ωB97X-D3(BJ) run on RhCl3···SiH4 precursor complex on the gas-phase oxidative-addition pathway to RhH(SiH3)Cl3, singlet finished: r(Si–H) of the scissile bond = 1.57 Å, Mayer bond order of the reaction's scissile Si–H bond = 0.54, Rh-Si internuclear distance for the bond formed in going from reactants to products = 2.78 Å, Mayer bond order (MBO) of the Rh–Si bond created during the reaction = 0.28, Rh-H internuclear distance for the bond formed in going from reactants to products = 1.70 Å, Mayer bond order (MBO) of the Rh–H bond created during the reaction = 0.40
r2SCAN run on Co at the Σ11 (332)[1-10] symmetric tilt grain boundary in fcc Cu, one solute atom per 1.20 nm² (remark: only its sign was checked against measurements) finished: Δ(2γ_int) per solute atom in the Rice-Wang model, solute at its most stable site on either fracture surface (negative = embrittling) = 0.00 eV, change in ideal work of separation per area, solute in its most stable free-surface site on either side = 0.00 J/m^2
r2SCAN+rVV10 run on wurtzite-phase Al0.67Sc0.33N (0001) layer between two grounded Ti-terminated TiN (111) contacts, 8 cation planes thick, ordered alloy with zigzag chains of the rarer cation, rock-salt TiN strained to fit the film, abrupt single-domain model, with 2/3 N added for each outermost cation at its top interface, polarized away from the top interface, planes counted from the interface that the polarization points away from (remark: not checked against measurements; the electrode is strained by up to 5.6%; an electrode reconstructed) finished: avg. cation Bader charge, cation plane no. 1 = 2.22 e, avg. cation Bader charge, cation plane no. 2 = 2.23 e, avg. cation Bader charge, cation plane no. 3 = 2.22 e, avg. cation Bader charge, cation plane no. 4 = 2.22 e, avg. cation Bader charge, cation plane no. 5 = 2.23 e, avg. cation Bader charge, cation plane no. 6 = 2.23 e
ωB97X-D3(BJ) run on homogeneous gas-phase silylation step PtCl2(CO)2 + Si2H6 → Pt(SiH3)Cl(CO)2 + SiH3Cl finished: R_Pt–Cl (reacting bond in reactant 1) = 2.28 Å, Pt–Cl Mayer bond order in the first reactant (reacting bond) = 0.81, Hirshfeld charge of Pt in the first reactant = 0.33 e, silicon-silicon internuclear separation in the reacting bond of the second reactant = 2.33 Å, Si–Si Mayer BO (reacting bond of reactant 2) = 0.95, Hirshfeld stockholder charge on the Si atom where the second reactant reacts = 0.2 e
RPBE-D3//r2SCAN+rVV10 run on atomic N adsorbed on hydroxylated monoclinic HfO2(-111), with 2.3 terminal OH and 2.3 bridging OH per nm², coverage 0.76 per nm² (remark: not checked against measurements; a bond of the surface opens) finished: binding energy to the surface (negative if bound) = -1.80 eV, adsorption energy referenced to half a gas-phase N2 molecule = 3.26 eV
r2SCAN+rVV10 run on N2O on OH-terminated 4H-SiC(0001), all top-layer Si dangling bonds capped by OH, coverage 1.02 per nm², intact (remark: an idealized termination) finished: shortest O-H···O hydrogen bond length, from surface H to acceptor O = 2.22 Å, largest adsorption-induced change in N-N bond length = -0.001 Å, largest Δr(N–O) upon adsorption = 0.001 Å
transition-state theory on r2SCAN+rVV10 run on TiN(111) covered by a complete O layer continuing the N sublattice, with H on one third of the O atoms, reaction O-[C5H13O2Si]* + MoCl5 → O-MoCl4* + [C5H13O2Si]Cl at a full inhibitor layer of trimethoxy(propyl)silane (bound by Si(nPr)(OMe)3 + H* → SiC5H13O2* + CH4O; 1.8 per nm²), 1.62 nm² cell, gas at 10 Pa (remark: not checked against measurements; each molecule is taken to wait as the bound ion; the adsorbed precursor is ionized, so this holds only at about one per cell; with estimated vibrations) finished: log10(A / s⁻¹) for the reaction from the adsorbed state at 400 °C = 13.4, log10 of the surface reaction rate constant relative to the adsorbed state, k in s⁻¹, T = 400 °C = -4.3
HSE06 run on HZO (Pc), N at the O position (N_O), polar orthorhombic phase, Hf and Zr in alternate (001) planes, charge 0, spin 1/2, on the O site with 2 Hf and 1 Zr at a mean 2.11 Å, about C1 symmetry, nucleus: Zr with 6 O at 2.04 to 2.29 Å and 1 N at 2.20 Å, 2.2 Å from the atom with the most spin (remark: this charge is never the stable one; the isotropic part is numerically unsure by about 3 MHz; the isotropic part lacks core polarization) finished: A(⁹¹Zr) principal value (smallest in magnitude) = 9.46 MHz, zirconium-91 principal hyperfine coupling (intermediate in magnitude) = 11.1 MHz, A(⁹¹Zr) principal value (largest in magnitude) = 11.7 MHz
ωB97M-V//ωB97X-D3(BJ) run on homogeneous gas-phase silylation step RhCl(PF3)2 + SiH2Cl2 → Rh(SiHCl2)(PF3)2 + HCl finished: Eckart transmission coefficient for the highest-energy transition state at 100 °C = 1, Eckart transmission coefficient for the highest-energy transition state at 200 °C = 1, Eckart transmission coefficient for the highest-energy transition state at 300 °C = 1, Eckart transmission coefficient for the highest-energy transition state at 400 °C = 1
r2SCAN-D4//ωB97X-D3(BJ) run on cleavage of the WCl(OH)–Cl bond in gas-phase WCl2(OH) (remark: not checked against measurements; a ground state's spin is unsure) finished: BDE at 0 K = 4.75 eV
r2SCAN ΔSCF run on wurtzite ZnO (P63mc), Na on Zn's site next to Si on Zn's site, charge +1, atom: Na with 4 O at 2.16 to 2.26 Å, part of the defect (remark: such values missed their lab check, which had only other elements) finished: ΔEB(Na 1s) relative to Na_Zn (q = -1) = 1.06 eV, initial-state contribution to the Na 1s core-level shift relative to substitutional Na on the Zn site in charge state -1 = 1.02 eV, Na 1s XPS shift due to final-state effects (referenced to sodium substituting for zinc in the -1 charge state) = 0.04 eV
rev-vdW-DF2 run on CH3N(CH2)CH2 adsorbed on the Ni(111) surface finished: nearest-neighbour C_ads–Ni_surf distance = 1.96 Å, nearest-neighbour N_ads–Ni_surf distance = 1.95 Å, length of the longest C-N bond within the adsorbed species = 1.48 Å
HSE06 ΔSCF on r2SCAN+rVV10 geometries run on clean (10-10) surface of AlN, surface Al atom (bonded to 3 N, and to F of the adsorbate; level with the adsorbate-free surface's top heavy atom; Al-N 1.82 to 2.05 Å, Al-adsorbate F 1.76 Å) beside intact adsorbed WF6, coverage 1.08 per nm² (remark: its lab check passed, but had no case like this; partly dissociated, with a bond stretched by over 18%; its calibration, in a metal, may not carry over; at best metastable, as a reacted form is lower) finished: Al 2p3/2 binding energy (referenced to the vacuum level of the adsorbate-free surface, calibrated to one measured line) = 79.21 eV
HSE06 run on Si dangling bond back-bonded to three C atoms near the Al2O3/4H-SiC(0001) interface, 0.8 Å into the 4H-SiC from interface 1, the Si face, (0001), of 4H-SiC against Al2O3, total charge +1, reaction: Si-H + H in a bond of the channel → bare Si + H2 (remark: one path at one site in one model; an end point may not be fully relaxed; this method missed its lab check) finished: energy of the initial state relative to the neutral dangling bond alone, H2 in the gas and a hole at the valence edge of 4H-SiC = -1.33 eV
HSE06 on r2SCAN geometries run on a-InGaZnO4 (low density, 5.24 g/cc), Zn atom (neighbours O at 1.94 and 2.00 Å; H at 1.55 Å; nearest metal In at 2.93 Å; 1.55 Å from the defect) at an O vacancy holding one H (charge 0; as H on metal; the missing O was bonded to 1 In, 1 Ga and 1 Zn; nearest metals Zn at 2.1 Å, Ga at 2.2 Å, In at 2.3 Å, Zn at 2.8 Å and In at 3.0 Å) (remark: a learned potential made the glass; this form is never the stable one in HSE06) finished: s-like net spin within the atom's PAW radius = -0.002 electrons, p-orbital spin population in the atom's PAW sphere = 0.007 electrons, d-projected spin population within the atomic PAW sphere = 0.006 electrons
rev-vdW-DF2 run on elementary step cyclo[C(CH)CCHCHCH]* → cyclo[C(C)CCHCHCH]* + H* on the Al/Sc-terminated Al3Sc(111) surface finished: stretched C-H bond length in the TS geometry (bond breaking) = 1.64 Å, magnitude of the TS imaginary frequency with the slab atoms held fixed = 1114 1/cm, net Bader charge on the adsorbate in the activated complex = -3.22 e, change in forward activation energy on including zero-point energy = -0.16 eV
ωB97M-V//ωB97X-D3(BJ) run on gaseous RhBr2, name: rhodium dibromide finished: contribution of rhodium 4d atomic orbitals to the molecular orbital that loses an electron on vertical ionization = 93 %, contribution of bromine 4p atomic orbitals to the molecular orbital that loses an electron on vertical ionization = 7 %, rms radius of the hole orbital for vertical ionization = 1.1 Å
B2GP-PLYP-D3(BJ)//ωB97X-D3(BJ) run on dissociative electron capture by gaseous GaCl2(OSiH3) to form the GaCl2⁻ anion and neutral SiH3O (remark: not checked against measurements) finished: thermochemical reaction threshold ΔE(0 K) = 1.48 eV
DD-PBE0 run on a-InGaZnO (In:Ga:Zn = 2:1:1) with one O atom replaced by F, at an O site originally bonded to Zn at 1.91 Å, Zn at 1.95 Å, In at 2.13 Å, In at 2.14 Å, Fermi level at the conduction band minimum, against ½F2 and ½O2 (remark: a learned potential made the glass; not checked against measurements; one site in one model; may include the glass's own relaxation) finished: formation energy of the defect in the +1 charge state = -0.10 eV
r2SCAN+rVV10 run on freestanding rutile-type GeO2 (P42/mnm) nanosheet with (110) faces and a thickness of 2 cation layers, bare (remark: not checked against measurements) finished: average net cation charge from Bader analysis in cation layer 1 from the surface, mean of both surfaces = 2.51 e
PBEsol ΔSCF on r2SCAN geometries run on hexagonal gallium(III) nitride, Mg at the Ga position next to a N vacancy (Mg_Ga–V_N), charge 0, atom: N with 3 Ga at 1.91 to 1.93 Å and 1 Mg at 2.00 Å, 2.0 Å from the defect (remark: such values missed their lab check) finished: N 1s core-level shift relative to the perfect crystal = -0.59 eV
ωB97M-V//ωB97X-D3(BJ) run on the gas-phase dissociation InMeBr2⁺ → InMeBr + Br⁺ (remark: not checked against measurements) finished: dissociation energy D_0 = 5.55 eV
CCSD(T)//ωB97X-D3(BJ) run on the gas-phase dissociative ionization e⁻ + CH3CF2 → CF2 + CH3⁺ + 2 e⁻, parent molecule: 1,1-difluoroethyl radical (remark: not checked against measurements) finished: thermochemical reaction threshold ΔE(0 K) = 12.28 eV
PBEsol run on wurtzite GaN co-doped with Zn (16.7% of cation sites) and Ti (16.7% of cation sites), (0001) film at 0% biaxial strain, one quasi-random Ga32Zn8Ti8N48 cell (remark: the same calculation in HSE06 missed its lab check) finished: calculated bandgap energy (counting any defect levels) = 1.32 eV